Simulation summary

With vdW-DF3-opt2, we obtain for Sn2HfSe6 (space group P-3m1) (remark: without LO-TO splitting) a highest phonon wavenumber at q = 0 (without LO–TO splitting) of 252 cm^-1.
With GGA-PBEsol, we obtain for Hg2BeMgTe4 (space group I-42m) (remark: without LO-TO splitting) a highest phonon wavenumber at q = 0 (without LO–TO splitting) of 421 cm^-1.
With PET-OMAD-S (machine-learned potential), we obtain for CdZn3Sn2O8 (space group R-3m) (remark: without LO-TO splitting) a highest phonon wavenumber at q = 0 (without LO–TO splitting) of 654 cm^-1.
Calculations on TaCo3S4 (space group P-43m) with r²SCAN (remark: not the ground state; doubtful: the cells may be in different spin or electronic states, so their differences needn't come from the stated change; without LO-TO splitting) yield a highest phonon wavenumber at q = 0 (without LO–TO splitting) of 463 cm^-1.